Compound; Space group; System; Method; Remark; Result; experiment
SrHfSb2Se2; P4mm, no. 99; -; PET-OMAD-S (machine-learned potential); -; average volume per atom 25.1 A^3/atom; -
VC2; P6/mmm, no. 191; with the lattice vectors of VB2; LDA; -; net spin moment 0.00 μB per atom; -
WMoN2; R3, no. 146; (11-20) biaxial strain, ε = +2.4%; PBEsol; -; average volume per atom 10.2 A^3/atom; -
manganese(II) iodide (MnI2); C2/m, no. 12; +1.6% [010] uniaxial strain, lateral dimensions fixed; rev-vdW-DF2; -; "harmonic mean of the directional hole effective masses 0.689 m_e; max. atomic spin moment ms 4.304 Bohr magnetons; energy difference ΔE with respect to the unstrained lattice 1.214 meV per atom; applied uniaxial stress (σ > 0 for tension) 0.764 GPa"; unstrained MnI2 (trigonal, P-3m1): ordered moment 4.6 μB (for Mn, 1.3 K)
NbWSi4; Amm2; +2.4% biaxial strain in the (010) plane; PET-OMAD-S (machine-learned potential); -; average volume per atom 14.4 A^3/atom; -
Pb3Si; P63mc; -; revPBE; doubtful: it includes the strain energy of another functional's geometry; formation enthalpy 0.36 eV atom⁻¹; -
GaAlAsSb; R3m, no. 160; -; PBEsol; -; bulk modulus 58 GPa; -
HfSnGeSi3N8; Pm, no. 6; -; PBE; -; "shortest N–neighbor distance in the first coordination shell 1.694 Å; maximum first-shell N–neighbour separation r_max 2.065 Å"; -
Hf3NbO8; Amm2, no. 38; +2.25% (001) biaxial strain, out-of-plane dimension fixed; CHGNet 0.3.0 (machine-learned potential); -; "energy difference ΔE with respect to the unstrained lattice 17.19 meV per atom; mean in-plane stress (negative in compression) 10.34 GPa"; -
LaYGa2O6; R32, no. 155; at 15 GPa; PBE; doubtful; harmonic mean of the directional hole effective masses 1.579 m_e; -
Al2AsSb; P4/mmm; at 4 GPa; LDA; doubtful; ⟨vF⟩ 6.317 10⁵ m/s; -
ZnMn2Se4; Fd-3m, no. 227; (001) biaxial strain, ε = +1.2%; PBE; -; net spin moment 1.13 μB per atom; -
Ba2ZrTiO6; P4/mmm, no. 123; +1.5% (001) biaxial strain, out-of-plane dimension fixed; rigid-ion Morse (force field); -; "energy difference ΔE with respect to the unstrained lattice 7.435 meV per atom; mean in-plane stress (negative in compression) 5.523 GPa"; -
Mn3ZnN; Pm-3m; -; PBEsol; -; "unit-cell parameter a 3.727 Å; ρ 7.834 g/cm^3; average nearest-neighbor distance 2.018 Å; shortest Zn–neighbor distance in the first coordination shell 2.635 Å; maximum first-shell Zn–neighbour separation r_max 2.635 Å"; a = 3.9 Å (cubic, 298 K)
thallium iodide (TlI); -; freestanding sheet, in-plane strain: +1.5%, biaxial; LDA; -; E_vac − E_CBM 2.81 eV; -
NbMoAs4; Cm, no. 8; +2.4% [010] uniaxial strain, lateral dimensions fixed; r2SCAN; -; "DOS near EF (about ±0.2 eV) 0.465 states/eV per atom; energy difference ΔE with respect to the unstrained lattice 5.858 meV per atom; applied uniaxial stress (σ > 0 for tension) 4.462 GPa"; -